Calculated properties

Formula  Symmetry  Case  Functional  Substitutional energy [eV]
Pt₂PdAl  Fmmm  Ge-on-Al substitution (GeAl), 1 in 8  PET-MAD-S 1.6 (machine-learned potential)  1.4